Os2TiAl (Fm-3m) | r²SCAN | theoretical density: 13.42 g/cc | formation energy ΔEcp relative to the most competing phases: -10 meV/atom | crystal binding energy relative to isolated atoms: 6.79 eV per atom | electronic density of states at the Fermi level N(EF): 0.62 per eV per atom
Rb2PdBi2 (Cmcm) | r2SCAN+rVV10 | theoretical density: 6.37 g/cc | formation energy ΔEcp relative to the most competing phases: -36 meV/atom | crystal binding energy relative to isolated atoms: 2.70 eV per atom
NbMo2Al (Ama2) | r²SCAN | theoretical density: 8.16 g/cc | formation energy ΔEcp relative to the most competing phases: 12 meV/atom | crystal binding energy relative to isolated atoms: 5.59 eV per atom | electronic density of states at the Fermi level N(EF): 0.63 per eV per atom
LaRu3IrSb12 (R-3) | r²SCAN | theoretical density: 8.54 g/cc | formation energy ΔEcp relative to the most competing phases: -17 meV/atom | crystal binding energy relative to isolated atoms: 4.02 eV per atom
Ti3B2C2 (R-3m) | GGA-PBEsol | theoretical density: 4.85 g/cc | formation energy ΔEcp relative to the most competing phases: 5 meV/atom | electronic density of states at the Fermi level N(EF): 0.11 per eV per atom
Tb7Al (Fm-3m) | r²SCAN | theoretical density: 7.93 g/cc | electronic density of states at the Fermi level N(EF): 0.856 per eV per atom
Nb3ON3 (I-43m) | r²SCAN | theoretical density: 6.91 g/cc | formation energy ΔEcp relative to the most competing phases: 139 meV/atom | crystal binding energy relative to isolated atoms: 6.69 eV per atom | electronic density of states at the Fermi level N(EF): 0.33 per eV per atom
ZnGa2SnN4 (Pmn21) | r²SCAN | theoretical density: 6.37 g/cc | crystal binding energy relative to isolated atoms: 4.06 eV per atom
SnTa2MoTeSe2S3 (P-1) | r²SCAN | theoretical density: 7.02 g/cc | formation energy ΔEcp relative to the most competing phases: 55 meV/atom | crystal binding energy relative to isolated atoms: 4.94 eV per atom
CsRb3(SeH)2I2 (R-3m) | r2SCAN+rVV10 | theoretical density: 3.52 g/cc | formation energy ΔEcp relative to the most competing phases: 26 meV/atom | crystal binding energy relative to isolated atoms: 2.81 eV per atom
CsYZnSe3 (Cmcm) | r2SCAN+rVV10 | theoretical density: 4.89 g/cc | formation energy ΔEcp relative to the most competing phases: -27 meV/atom | crystal binding energy relative to isolated atoms: 4.14 eV per atom [expt.: density = 4.864 g/cm³ (orthorhombic, 153 K, calculated from lattice parameters, X-ray)]
LiTiNbO5 (Cmc2_1) | r²SCAN | theoretical density: 4.03 g/cc | formation energy ΔEcp relative to the most competing phases: 17 meV/atom | crystal binding energy relative to isolated atoms: 6.34 eV per atom
HfCl (P4/nmm) | r2SCAN+D4 | theoretical density: 8.44 g/cc | formation energy ΔEcp relative to the most competing phases: 369 meV/atom | electronic density of states at the Fermi level N(EF): 0.58 per eV per atom
Y3Ta2NbO12 (C2/c) | r²SCAN | theoretical density: 6.87 g/cc | formation energy ΔEcp relative to the most competing phases: 3 meV/atom | crystal binding energy relative to isolated atoms: 7.35 eV per atom
CsCo2As2 (P-3m1) | r²SCAN | theoretical density: 5.89 g/cc | formation energy ΔEcp relative to the most competing phases: 179 meV/atom | crystal binding energy relative to isolated atoms: 3.37 eV per atom | electronic density of states at the Fermi level N(EF): 0.35 per eV per atom
PbReO3F3 (R3) | r2SCAN+rVV10 | theoretical density: 7.79 g/cc | formation energy ΔEcp relative to the most competing phases: -32 meV/atom | crystal binding energy relative to isolated atoms: 4.96 eV per atom